Relaxed structures from a DFT study of the reaction O-H* + SnMe(NMe2)3 → O-Sn(NMe2)3* + CH4 (first ligand exchange) on hydroxylated rutile SnO2(110), with 4.7 terminal OH and 4.7 bridging OH per nm²

They can include metastable forms and reference structures, such as a clean host or a free molecule. Learned potentials proposed many of the starting structures, and made any amorphous part.

A slab (C6H41N3O108Sn49), relaxed in r2SCAN+rVV10 with the first 90 atoms held:
207
Lattice="11.7086 0 0 4.0184 10.9974 0 0 0 35" pbc="T T F"
H 0.828 0.143 6.003
H 3.453 1.976 6.006
H 6.062 3.806 6
H 8.692 5.643 6.003
H 11.317 7.475 6.007
H 13.927 9.304 6.001
O 2.922 1.295 6.444
O 5.537 3.125 6.444
O 8.164 4.962 6.444
O 10.786 6.794 6.445
O 13.402 8.622 6.445
O 4.319 10.459 6.444
H 6.565 1.755 6.693
H 9.187 3.588 6.692
H 11.807 5.422 6.694
H 2.718 7.256 6.695
H 5.341 9.089 6.694
H 7.963 10.921 6.693
O 7.095 1.01 7.107
O 9.716 2.843 7.107
O 12.337 4.676 7.109
O 3.249 6.51 7.108
O 5.871 8.343 7.108
O 8.492 10.176 7.108
O 9.669 0.12 8.24
O 12.29 1.953 8.241
O 3.202 3.786 8.242
O 5.824 5.619 8.24
O 8.445 7.452 8.241
O 11.066 9.284 8.242
Sn 2.659 1.777 8.392
Sn 5.279 3.61 8.392
Sn 7.901 5.443 8.391
Sn 10.522 7.275 8.392
Sn 13.143 9.109 8.392
Sn 4.056 10.942 8.392
Sn 8.5 1.793 8.464
Sn 11.122 3.626 8.466
Sn 2.034 5.459 8.466
Sn 4.655 7.292 8.465
Sn 7.277 9.125 8.466
Sn 9.898 10.958 8.466
O 4.719 1.633 8.638
O 7.339 3.466 8.635
O 9.961 5.299 8.638
O 12.582 7.132 8.639
O 3.494 8.965 8.635
O 6.116 10.798 8.637
O 7.262 0.776 9.745
O 9.883 2.609 9.745
O 12.504 4.442 9.746
O 3.417 6.274 9.745
O 6.038 8.107 9.745
O 8.659 9.94 9.746
O 11.658 0.071 10.449
O 2.571 1.904 10.45
O 5.192 3.738 10.449
O 7.813 5.571 10.449
O 10.434 7.403 10.45
O 13.055 9.236 10.45
Sn 1.314 0.911 11.747
O 5.114 1.058 11.712
Sn 3.936 2.744 11.747
O 7.735 2.891 11.712
Sn 6.556 4.577 11.747
O 10.356 4.724 11.713
Sn 9.178 6.41 11.747
O 12.977 6.557 11.713
Sn 11.799 8.243 11.747
O 3.89 8.39 11.713
Sn 14.42 10.076 11.748
O 6.511 10.223 11.714
Sn 7.173 0.905 11.802
Sn 9.794 2.737 11.802
Sn 12.415 4.57 11.802
Sn 3.328 6.403 11.802
Sn 5.949 8.236 11.802
Sn 8.57 10.069 11.802
O 9.226 0.759 11.857
O 11.847 2.592 11.857
O 2.76 4.425 11.857
O 5.381 6.258 11.858
O 8.002 8.091 11.858
O 10.623 9.924 11.857
O 2.657 1.782 13.054
O 5.278 3.615 13.054
O 7.899 5.448 13.054
O 10.52 7.281 13.055
O 13.141 9.114 13.055
O 4.054 10.947 13.054
O 7.132 0.969 13.846
O 9.741 2.814 13.847
O 3.269 6.473 13.847
O 5.906 8.297 13.84
O 8.531 10.133 13.843
O 12.365 4.647 13.851
O 12.257 1.997 15.038
O 3.174 3.837 15.039
Sn 5.85 0.013 15.148
Sn 11.702 0.021 15.111
O 9.648 0.168 15.056
Sn 2.607 1.853 15.104
Sn 5.221 3.677 15.116
Sn 7.846 5.511 15.095
O 5.789 5.656 15.058
Sn 4.615 7.339 15.133
Sn 10.474 7.35 15.094
O 8.417 7.492 15.054
Sn 7.247 9.179 15.14
Sn 13.102 9.186 15.104
O 11.048 9.33 15.058
O 4.669 1.693 15.176
Sn 8.466 1.846 15.152
O 7.28 3.525 15.19
Sn 11.088 3.679 15.154
O 9.907 5.364 15.192
Sn 13.708 5.512 15.168
O 12.533 7.2 15.195
O 3.45 9.032 15.186
O 6.067 10.857 15.171
O 9.821 2.692 16.449
O 5.97 8.189 16.42
O 8.615 10.017 16.443
O 7.203 0.858 16.455
O 12.448 4.522 16.461
O 3.36 6.38 16.464
O 2.521 1.968 17.132
O 7.752 5.61 17.146
O 10.398 7.467 17.146
O 11.643 0.132 17.178
O 5.111 3.77 17.185
O 13.055 9.304 17.164
O 5.062 1.092 18.346
O 7.675 2.952 18.283
O 10.306 4.791 18.276
O 12.928 6.617 18.292
O 6.495 10.274 18.269
Sn 6.497 4.615 18.431
Sn 9.142 6.443 18.404
Sn 5.918 8.304 18.447
Sn 11.78 8.292 18.409
O 3.88 8.461 18.377
Sn 1.304 0.966 18.485
Sn 7.121 0.975 18.509
Sn 3.849 2.756 18.508
Sn 9.736 2.815 18.502
Sn 12.373 4.63 18.523
Sn 3.282 6.481 18.53
Sn 8.527 10.128 18.499
Sn 14.416 10.15 18.473
O 7.973 8.094 18.556
O 9.192 0.806 18.66
O 11.786 2.642 18.659
O 2.735 4.498 18.678
O 5.361 6.312 18.663
O 10.617 9.96 18.661
O 2.624 1.777 19.763
O 5.299 3.589 19.821
O 7.916 5.418 19.785
O 10.526 7.269 19.788
O 13.165 9.061 19.784
O 4.098 10.881 19.833
H 5.836 2.851 20.226
H 8.448 4.679 20.197
H 11.054 6.525 20.201
H 13.694 8.311 20.197
O 6.898 1.468 20.476
O 9.47 3.275 20.471
O 12.07 5.108 20.478
O 3.008 6.992 20.487
O 5.959 8.745 20.482
O 8.351 10.048 20.537
H 6.863 9.149 20.631
H 9.002 9.401 20.838
H 6.369 0.797 20.925
H 8.839 2.646 20.853
H 11.462 4.459 20.86
H 2.48 6.314 20.932
H 2.221 0.975 21.167
H 9.972 0.875 21.348
H 11.867 1.983 21.537
H 12.653 10.742 21.511
Sn 4.605 9.85 21.636
C 9.508 0.159 22.023
N 1.746 0.694 22.06
H 6.006 7.099 22.127
C 0.846 1.831 22.369
N 14.464 10.126 22.409
H 1.439 2.739 22.501
H 12.972 8.633 22.519
H 7.468 10.719 22.822
H 9.154 0.706 22.911
C 2.816 0.568 23.072
H 3.41 1.485 23.071
C 5.749 7.387 23.143
C 13.823 9.024 23.096
N 5.361 8.782 23.212
H 11.987 1.619 23.275
H 14.524 8.206 23.26
H 4.947 6.717 23.495
H 6.624 7.206 23.784
H 2.382 0.419 24.059
H 13.441 9.348 24.075
C 4.974 9.158 24.553
H 4.514 10.149 24.574
H 4.249 8.458 24.999
H 5.851 9.174 25.218

A slab (C6H41N3O108Sn49), relaxed in r2SCAN+rVV10 with the first 90 atoms held:
207
Lattice="11.7086 0 0 4.0184 10.9974 0 0 0 35" pbc="T T F"
H 0.828 0.143 6.003
H 3.453 1.976 6.006
H 6.062 3.806 6
H 8.692 5.643 6.003
H 11.317 7.475 6.007
H 13.927 9.304 6.001
O 2.922 1.295 6.444
O 5.537 3.125 6.444
O 8.164 4.962 6.444
O 10.786 6.794 6.445
O 13.402 8.622 6.445
O 4.319 10.459 6.444
H 6.565 1.755 6.693
H 9.187 3.588 6.692
H 11.807 5.422 6.694
H 2.718 7.256 6.695
H 5.341 9.089 6.694
H 7.963 10.921 6.693
O 7.095 1.01 7.107
O 9.716 2.843 7.107
O 12.337 4.676 7.109
O 3.249 6.51 7.108
O 5.871 8.343 7.108
O 8.492 10.176 7.108
O 9.669 0.12 8.24
O 12.29 1.953 8.241
O 3.202 3.786 8.242
O 5.824 5.619 8.24
O 8.445 7.452 8.241
O 11.066 9.284 8.242
Sn 2.659 1.777 8.392
Sn 5.279 3.61 8.392
Sn 7.901 5.443 8.391
Sn 10.522 7.275 8.392
Sn 13.143 9.109 8.392
Sn 4.056 10.942 8.392
Sn 8.5 1.793 8.464
Sn 11.122 3.626 8.466
Sn 2.034 5.459 8.466
Sn 4.655 7.292 8.465
Sn 7.277 9.125 8.466
Sn 9.898 10.958 8.466
O 4.719 1.633 8.638
O 7.339 3.466 8.635
O 9.961 5.299 8.638
O 12.582 7.132 8.639
O 3.494 8.965 8.635
O 6.116 10.798 8.637
O 7.262 0.776 9.745
O 9.883 2.609 9.745
O 12.504 4.442 9.746
O 3.417 6.274 9.745
O 6.038 8.107 9.745
O 8.659 9.94 9.746
O 11.658 0.071 10.449
O 2.571 1.904 10.45
O 5.192 3.738 10.449
O 7.813 5.571 10.449
O 10.434 7.403 10.45
O 13.055 9.236 10.45
Sn 1.314 0.911 11.747
O 5.114 1.058 11.712
Sn 3.936 2.744 11.747
O 7.735 2.891 11.712
Sn 6.556 4.577 11.747
O 10.356 4.724 11.713
Sn 9.178 6.41 11.747
O 12.977 6.557 11.713
Sn 11.799 8.243 11.747
O 3.89 8.39 11.713
Sn 14.42 10.076 11.748
O 6.511 10.223 11.714
Sn 7.173 0.905 11.802
Sn 9.794 2.737 11.802
Sn 12.415 4.57 11.802
Sn 3.328 6.403 11.802
Sn 5.949 8.236 11.802
Sn 8.57 10.069 11.802
O 9.226 0.759 11.857
O 11.847 2.592 11.857
O 2.76 4.425 11.857
O 5.381 6.258 11.858
O 8.002 8.091 11.858
O 10.623 9.924 11.857
O 2.657 1.782 13.054
O 5.278 3.615 13.054
O 7.899 5.448 13.054
O 10.52 7.281 13.055
O 13.141 9.114 13.055
O 4.054 10.947 13.054
O 9.744 2.813 13.846
O 3.278 6.464 13.844
O 5.913 8.291 13.84
O 8.531 10.139 13.849
O 7.124 0.964 13.85
O 12.37 4.631 13.851
O 3.175 3.829 15.045
Sn 11.697 0.015 15.108
O 9.648 0.167 15.057
Sn 2.609 1.845 15.095
Sn 8.464 1.843 15.145
O 12.257 1.993 15.057
Sn 5.225 3.675 15.108
Sn 7.855 5.513 15.095
O 5.796 5.658 15.069
Sn 4.617 7.339 15.134
Sn 10.483 7.35 15.114
O 8.427 7.496 15.069
Sn 7.254 9.181 15.135
Sn 13.096 9.18 15.096
O 11.035 9.329 15.051
Sn 5.843 0.008 15.175
O 4.67 1.691 15.171
O 7.284 3.529 15.19
Sn 11.09 3.679 15.159
O 9.915 5.366 15.188
Sn 13.708 5.505 15.157
O 12.535 7.189 15.17
O 3.452 9.028 15.17
O 6.061 10.853 15.176
O 9.814 2.701 16.442
O 3.351 6.371 16.45
O 5.981 8.207 16.417
O 7.201 0.867 16.458
O 12.447 4.534 16.471
O 8.57 10.037 16.479
O 2.538 1.929 17.124
O 7.792 5.614 17.147
O 13.041 9.272 17.124
O 11.642 0.102 17.187
O 5.128 3.754 17.172
O 10.445 7.464 17.182
O 7.676 2.942 18.304
O 10.309 4.787 18.293
O 3.873 8.439 18.311
O 5.063 1.102 18.356
Sn 6.522 4.604 18.404
Sn 9.167 6.459 18.417
O 12.958 6.612 18.391
Sn 5.921 8.27 18.437
Sn 14.378 10.111 18.449
O 6.457 10.239 18.449
Sn 7.135 0.949 18.516
Sn 1.29 0.971 18.453
Sn 3.864 2.758 18.48
Sn 9.737 2.815 18.491
Sn 12.38 4.628 18.541
O 5.39 6.283 18.548
Sn 3.289 6.476 18.508
Sn 11.823 8.317 18.497
O 9.21 0.825 18.631
O 11.787 2.633 18.638
O 7.968 8.1 18.647
O 10.594 9.956 18.614
Sn 8.52 10.137 18.562
O 2.745 4.484 18.663
O 2.605 1.808 19.731
O 13.162 9.169 19.748
O 5.303 3.6 19.818
O 7.922 5.416 19.787
O 10.536 7.255 19.83
O 4.095 10.9 19.85
H 5.833 2.86 20.218
H 8.447 4.682 20.201
H 11.059 6.506 20.232
O 6.896 1.383 20.495
O 9.48 3.207 20.485
O 12.024 5.008 20.505
O 3.474 6.744 20.535
O 5.52 8.341 20.522
H 4.812 7.611 20.64
O 8.463 10.237 20.589
H 6.263 0.733 20.841
H 8.797 2.604 20.815
H 11.343 4.383 20.795
H 8.795 9.388 20.905
H 2.154 1.251 21.03
H 3.46 5.88 20.961
H 13.968 9.304 21.064
H 9.819 0.618 21.462
H 11.655 2.022 21.528
Sn 4.807 9.966 21.528
N 1.71 0.939 21.964
N 14.383 9.648 21.993
H 12.552 10.676 22.216
C 13.621 10.893 22.247
C 0.731 2.001 22.284
H 1.235 2.971 22.272
H 6.906 7.903 22.405
H 3.544 0.15 22.605
H 2.955 7.726 22.805
H 12.99 8.316 22.812
C 2.835 0.915 22.915
H 3.334 1.888 22.881
C 14.035 8.595 22.969
H 9.865 0.31 23.223
H 12.003 1.832 23.271
N 5.408 9.087 23.273
C 6.624 8.307 23.375
H 7.469 8.895 23.77
H 2.483 0.731 23.928
H 14.163 8.96 23.987
H 6.47 7.461 24.06
H 4.206 10.379 24.428
C 5.005 9.64 24.544
H 5.832 10.133 25.078
H 4.624 8.852 25.212

A slab (C6H41N3O108Sn49), relaxed in r2SCAN+rVV10 with the first 90 atoms held:
207
Lattice="11.7086 0 0 4.0184 10.9974 0 0 0 35" pbc="T T F"
H 0.828 0.143 6.003
H 3.453 1.976 6.006
H 6.062 3.806 6
H 8.692 5.643 6.003
H 11.317 7.475 6.007
H 13.927 9.304 6.001
O 2.922 1.295 6.444
O 5.537 3.125 6.444
O 8.164 4.962 6.444
O 10.786 6.794 6.445
O 13.402 8.622 6.445
O 4.319 10.459 6.444
H 6.565 1.755 6.693
H 9.187 3.588 6.692
H 11.807 5.422 6.694
H 2.718 7.256 6.695
H 5.341 9.089 6.694
H 7.963 10.921 6.693
O 7.095 1.01 7.107
O 9.716 2.843 7.107
O 12.337 4.676 7.109
O 3.249 6.51 7.108
O 5.871 8.343 7.108
O 8.492 10.176 7.108
O 9.669 0.12 8.24
O 12.29 1.953 8.241
O 3.202 3.786 8.242
O 5.824 5.619 8.24
O 8.445 7.452 8.241
O 11.066 9.284 8.242
Sn 2.659 1.777 8.392
Sn 5.279 3.61 8.392
Sn 7.901 5.443 8.391
Sn 10.522 7.275 8.392
Sn 13.143 9.109 8.392
Sn 4.056 10.942 8.392
Sn 8.5 1.793 8.464
Sn 11.122 3.626 8.466
Sn 2.034 5.459 8.466
Sn 4.655 7.292 8.465
Sn 7.277 9.125 8.466
Sn 9.898 10.958 8.466
O 4.719 1.633 8.638
O 7.339 3.466 8.635
O 9.961 5.299 8.638
O 12.582 7.132 8.639
O 3.494 8.965 8.635
O 6.116 10.798 8.637
O 7.262 0.776 9.745
O 9.883 2.609 9.745
O 12.504 4.442 9.746
O 3.417 6.274 9.745
O 6.038 8.107 9.745
O 8.659 9.94 9.746
O 11.658 0.071 10.449
O 2.571 1.904 10.45
O 5.192 3.738 10.449
O 7.813 5.571 10.449
O 10.434 7.403 10.45
O 13.055 9.236 10.45
Sn 1.314 0.911 11.747
O 5.114 1.058 11.712
Sn 3.936 2.744 11.747
O 7.735 2.891 11.712
Sn 6.556 4.577 11.747
O 10.356 4.724 11.713
Sn 9.178 6.41 11.747
O 12.977 6.557 11.713
Sn 11.799 8.243 11.747
O 3.89 8.39 11.713
Sn 14.42 10.076 11.748
O 6.511 10.223 11.714
Sn 7.173 0.905 11.802
Sn 9.794 2.737 11.802
Sn 12.415 4.57 11.802
Sn 3.328 6.403 11.802
Sn 5.949 8.236 11.802
Sn 8.57 10.069 11.802
O 9.226 0.759 11.857
O 11.847 2.592 11.857
O 2.76 4.425 11.857
O 5.381 6.258 11.858
O 8.002 8.091 11.858
O 10.623 9.924 11.857
O 2.657 1.782 13.054
O 5.278 3.615 13.054
O 7.899 5.448 13.054
O 10.52 7.281 13.055
O 13.141 9.114 13.055
O 4.054 10.947 13.054
O 7.118 0.978 13.848
O 9.745 2.815 13.846
O 3.281 6.459 13.847
O 5.904 8.296 13.84
O 8.525 10.148 13.844
O 12.372 4.631 13.851
O 9.645 0.168 15.042
O 11.033 9.331 15.039
Sn 11.692 0.014 15.11
Sn 2.602 1.845 15.109
Sn 8.467 1.846 15.147
O 12.259 1.994 15.059
Sn 5.229 3.682 15.095
O 3.172 3.822 15.064
Sn 7.857 5.519 15.096
O 5.8 5.664 15.056
Sn 4.615 7.339 15.145
Sn 10.48 7.353 15.112
O 8.426 7.5 15.055
Sn 7.248 9.18 15.125
Sn 13.093 9.182 15.098
Sn 5.845 0.013 15.162
O 4.662 1.695 15.197
O 7.289 3.533 15.191
Sn 11.09 3.681 15.156
O 9.915 5.368 15.189
Sn 13.707 5.507 15.16
O 12.532 7.19 15.175
O 3.449 9.026 15.17
O 6.061 10.857 15.188
O 9.827 2.694 16.444
O 5.989 8.204 16.421
O 7.205 0.862 16.451
O 12.45 4.525 16.468
O 3.358 6.351 16.455
O 8.578 10.028 16.456
O 5.143 3.798 17.148
O 7.792 5.645 17.149
O 13.022 9.286 17.121
O 11.615 0.106 17.179
O 2.502 1.931 17.177
O 10.427 7.48 17.181
O 5.06 1.121 18.291
O 7.676 2.956 18.274
O 10.307 4.786 18.273
O 3.855 8.43 18.274
Sn 3.898 2.785 18.413
Sn 6.536 4.626 18.409
Sn 9.166 6.472 18.432
O 12.959 6.608 18.359
Sn 5.9 8.296 18.446
O 6.456 10.263 18.395
Sn 1.243 0.936 18.488
Sn 7.133 0.963 18.508
Sn 9.739 2.817 18.495
Sn 12.369 4.64 18.532
Sn 3.289 6.47 18.52
Sn 11.814 8.317 18.494
Sn 8.527 10.14 18.514
Sn 14.366 10.102 18.466
O 9.201 0.834 18.634
O 5.393 6.296 18.564
O 10.577 9.969 18.625
O 11.812 2.632 18.673
O 2.738 4.454 18.676
O 7.964 8.132 18.687
O 13.129 9.167 19.741
O 2.689 1.763 19.795
O 5.301 3.594 19.787
O 7.93 5.423 19.79
O 10.544 7.245 19.819
O 4.071 10.867 19.834
H 5.834 2.854 20.194
H 8.46 4.68 20.198
H 11.07 6.492 20.223
H 3.174 1.047 20.273
O 6.868 1.428 20.47
O 9.456 3.256 20.467
O 12.029 5.055 20.484
O 3.439 6.756 20.528
O 5.504 8.423 20.501
O 8.36 10.599 20.495
H 4.852 7.67 20.644
H 6.249 0.778 20.838
H 8.808 2.633 20.829
H 11.407 4.399 20.831
H 3.297 5.923 20.992
H 8.175 9.818 21.03
H 13.866 9.302 21.131
H 11.577 1.929 21.333
H 9.706 0.603 21.451
Sn 4.733 9.988 21.649
H 1.359 2.8 21.676
N 14.289 9.661 22.035
C 12.381 2.038 22.059
N 1.365 0.785 22.282
H 6.228 7.224 22.343
C 13.584 10.934 22.299
H 12.515 10.746 22.416
H 3.254 1.638 22.627
H 2.88 7.758 22.879
H 11.942 2.42 22.995
H 12.936 8.395 23.026
C 2.546 0.943 23.102
C 13.998 8.651 23.068
H 9.96 0.403 23.204
C 5.894 7.576 23.315
N 5.466 8.957 23.263
H 7.067 10.986 23.253
H 5.101 6.899 23.679
H 6.738 7.475 24.012
H 2.297 1.356 24.092
H 14.236 9.045 24.055
H 4.768 10.481 24.534
C 5.183 9.471 24.583
H 4.471 8.836 25.135
H 6.098 9.524 25.193

A slab (C6H41N3O108Sn49), relaxed in r2SCAN+rVV10 with the first 90 atoms held:
207
Lattice="11.7086 0 0 4.0184 10.9974 0 0 0 35" pbc="T T F"
H 0.828 0.143 6.003
H 3.453 1.976 6.006
H 6.062 3.806 6
H 8.692 5.643 6.003
H 11.317 7.475 6.007
H 13.927 9.304 6.001
O 2.922 1.295 6.444
O 5.537 3.125 6.444
O 8.164 4.962 6.444
O 10.786 6.794 6.445
O 13.402 8.622 6.445
O 4.319 10.459 6.444
H 6.565 1.755 6.693
H 9.187 3.588 6.692
H 11.807 5.422 6.694
H 2.718 7.256 6.695
H 5.341 9.089 6.694
H 7.963 10.921 6.693
O 7.095 1.01 7.107
O 9.716 2.843 7.107
O 12.337 4.676 7.109
O 3.249 6.51 7.108
O 5.871 8.343 7.108
O 8.492 10.176 7.108
O 9.669 0.12 8.24
O 12.29 1.953 8.241
O 3.202 3.786 8.242
O 5.824 5.618 8.24
O 8.445 7.452 8.241
O 11.066 9.284 8.242
Sn 2.659 1.777 8.392
Sn 5.279 3.61 8.392
Sn 7.901 5.443 8.391
Sn 10.522 7.275 8.392
Sn 13.143 9.109 8.392
Sn 4.056 10.942 8.392
Sn 8.5 1.793 8.464
Sn 11.122 3.626 8.466
Sn 2.034 5.459 8.466
Sn 4.655 7.292 8.465
Sn 7.277 9.125 8.466
Sn 9.898 10.958 8.466
O 4.719 1.633 8.638
O 7.339 3.466 8.635
O 9.961 5.299 8.638
O 12.582 7.132 8.638
O 3.494 8.965 8.635
O 6.116 10.798 8.637
O 7.262 0.776 9.745
O 9.883 2.609 9.745
O 12.504 4.442 9.746
O 3.417 6.274 9.746
O 6.038 8.107 9.745
O 8.659 9.94 9.746
O 11.658 0.071 10.449
O 2.571 1.904 10.45
O 5.192 3.738 10.449
O 7.813 5.57 10.449
O 10.434 7.403 10.45
O 13.056 9.236 10.45
Sn 1.314 0.911 11.747
O 5.114 1.058 11.712
Sn 3.936 2.744 11.747
O 7.735 2.891 11.712
Sn 6.556 4.577 11.747
O 10.356 4.724 11.713
Sn 9.178 6.41 11.747
O 12.977 6.557 11.713
Sn 11.799 8.243 11.747
O 3.89 8.39 11.713
Sn 14.42 10.076 11.748
O 6.511 10.223 11.714
Sn 7.173 0.904 11.802
Sn 9.794 2.737 11.802
Sn 12.415 4.57 11.802
Sn 3.328 6.403 11.802
Sn 5.949 8.236 11.802
Sn 8.57 10.069 11.802
O 9.226 0.759 11.857
O 11.847 2.592 11.857
O 2.76 4.425 11.858
O 5.381 6.258 11.858
O 8.002 8.091 11.858
O 10.623 9.924 11.857
O 2.657 1.782 13.054
O 5.278 3.615 13.054
O 7.899 5.448 13.054
O 10.52 7.28 13.054
O 13.141 9.114 13.054
O 4.054 10.947 13.054
O 9.744 2.807 13.846
O 12.364 4.638 13.843
O 3.281 6.472 13.844
O 5.903 8.305 13.846
O 7.121 0.97 13.85
O 8.525 10.14 13.853
O 12.263 1.996 15.048
O 3.173 3.824 15.049
O 5.801 5.666 15.049
Sn 11.697 0.016 15.1
O 9.645 0.164 15.054
Sn 2.607 1.846 15.098
Sn 5.229 3.685 15.095
Sn 7.855 5.517 15.098
Sn 13.706 5.508 15.14
Sn 10.474 7.351 15.108
O 8.422 7.497 15.05
Sn 13.092 9.184 15.109
O 11.037 9.329 15.057
Sn 5.841 0.011 15.169
O 4.666 1.697 15.188
Sn 8.465 1.844 15.15
O 7.288 3.532 15.188
Sn 11.087 3.678 15.151
O 9.913 5.365 15.185
O 12.531 7.197 15.193
Sn 4.624 7.347 15.15
O 3.443 9.028 15.185
Sn 7.246 9.176 15.151
O 6.064 10.859 15.187
O 9.83 2.689 16.446
O 12.444 4.531 16.446
O 3.361 6.344 16.431
O 7.217 0.846 16.451
O 5.983 8.205 16.451
O 8.589 10.014 16.473
O 5.145 3.806 17.145
O 11.634 0.129 17.16
O 2.526 1.934 17.156
O 7.785 5.645 17.153
O 10.391 7.482 17.175
O 13.015 9.308 17.173
O 5.073 1.115 18.236
O 3.824 8.436 18.243
O 7.684 2.953 18.26
O 10.303 4.794 18.274
O 12.942 6.623 18.303
Sn 3.909 2.782 18.415
Sn 6.533 4.624 18.417
Sn 9.145 6.47 18.448
Sn 14.409 10.136 18.448
O 6.45 10.257 18.397
Sn 1.278 0.96 18.454
Sn 7.13 0.97 18.507
Sn 9.742 2.815 18.498
Sn 12.363 4.647 18.502
Sn 3.285 6.447 18.472
Sn 5.872 8.3 18.507
Sn 11.787 8.294 18.465
Sn 8.527 10.134 18.54
O 9.205 0.818 18.645
O 11.823 2.645 18.645
O 2.72 4.437 18.608
O 5.378 6.296 18.571
O 7.949 8.13 18.723
O 10.599 9.956 18.664
O 2.713 1.738 19.799
O 5.308 3.58 19.78
O 7.924 5.41 19.797
O 10.562 7.242 19.815
O 13.17 9.16 19.786
O 4.092 10.95 19.802
H 3.303 1.001 20.171
H 5.841 2.836 20.19
H 8.454 4.658 20.2
H 11.096 6.486 20.21
O 6.849 1.432 20.459
O 9.466 3.297 20.451
O 12.096 5.114 20.46
O 3.273 6.67 20.451
O 5.322 8.444 20.514
O 8.353 10.725 20.461
H 4.65 7.73 20.639
H 13.678 8.863 20.616
H 6.229 0.783 20.83
H 8.942 2.611 20.888
H 11.522 4.45 20.87
H 2.746 5.984 20.878
H 12.079 2.345 21.046
H 7.72 10.225 21.042
Sn 4.63 10.201 21.654
H 13.371 10.934 21.933
C 12.119 2.309 22.132
N 14.562 9.195 22.116
H 6.625 7.846 22.292
N 6.563 9.95 22.418
H 1.389 2.71 22.45
H 11.348 2.996 22.515
N 11.859 0.976 22.606
H 12.537 9.502 22.553
C 13.477 10.068 22.585
H 3.851 7.438 22.746
H 2.726 0.994 22.908
C 6.997 8.648 22.924
H 8.094 8.602 22.914
H 13.812 7.423 22.974
C 2.998 8.055 23.024
H 4.167 0.013 23.2
C 3.071 0.021 23.257
H 13.623 10.422 23.612
C 11.822 0.916 24.048
H 6.671 8.476 23.96
H 3.12 8.375 24.07
H 6.812 10.907 24.314
H 10.931 1.436 24.433
H 4.081 10.878 24.406
H 0.989 1.383 24.525
